PBEsol gives the scandium indium oxide ScInO3 [Pna21] (remark: doubtful: it includes the strain energy of another functional's geometry) an alloy formation enthalpy from the Pbcn parent compounds In2O3 and Sc2O3 of 18.58 meV per atom.